DFT results

PtRuLa2Si6 in Amm2 by HISS -> density of states within about 0.4 eV of the Fermi energy 0.246 states/eV per atom, ΔE_mix vs. I4mm LaPtSi3 and I4mm LaRuSi3 -19.03 meV atom⁻¹
ordered HfSi0.75Ge0.25 in Pm by DFT-LDA -> density of states within about 0.4 eV of the Fermi energy 0.281 states/eV per atom
Al4Ga2N3As3 in Pmm2 by EV93 -> density of states within about 0.4 eV of the Fermi energy 0.066 states/eV per atom
Bi2Lu3SbO6 in C2/m by optPBE-vdW (remark: doubtful) -> density of states within about 0.4 eV of the Fermi energy 0.179 states/eV per atom